First-principles data

Crystal, System, Functional, Remark, Lower limit of log10 of the uptake rate on Mo(110) over that on fluorinated Si3N4 (250 °C), Lower limit of log10 of the uptake rate on Mo(110) over that on fluorinated Si3N4 (400 °C), Lower limit of log10 of the uptake rate on Mo(110) over that on fluorinated Si3N4 (550 °C), Upper limit of log10 of the uptake rate on Mo(110) over that on fluorinated Si3N4 (250 °C), Upper limit of log10 of the uptake rate on Mo(110) over that on fluorinated Si3N4 (400 °C), Upper limit of log10 of the uptake rate on Mo(110) over that on fluorinated Si3N4 (550 °C)
bare Mo(110) versus amorphous Si3N4 with 4.3 F and 4.3 NH per nm², "initial uptake of MoF6 with no inhibitor, at 10 Pa precursor", transition-state theory on r²SCAN+rVV10 (no better than guessing on published processes), "this method missed its lab check on sticking probabilities; first steps on ideal surfaces, not a film's selectivity; one patch of a glass that a learned potential made; the limits are for a further step that takes 1 s or no time; the slab has a lower form; this approach missed its lab check on selectivity; uptake on Mo(110) may be too high", 0.0, 0.0, 0.0, 6.2, 7.3, 6.7